DFT results

Al2SbAs (space group P-4m2) | WC (remark: doubtful: it includes the strain energy of another functional's geometry) | energy of mixing from AlAs and AlSb in the F-43m structure 32.90 meV/atom